Simulation summary

Calculations on ordered Mg0.25Zn0.75O [Pm] with r2SCAN meta-GGA yield a length of lattice vector a of 5.190 Å, a unit-cell edge length b of 3.256 Å, a c lattice constant of 5.612 Å, a density ρ of 4.981 g/cc, a mean NN distance of 1.969 Å and an average bond length from Mg to its 4 closest atoms of 1.963 Å.
Calculations on PtPd2 [P-3m1] with DFT (PBEsol) yield a length of lattice vector a of 2.744 Å and a c lattice constant of 6.744 Å.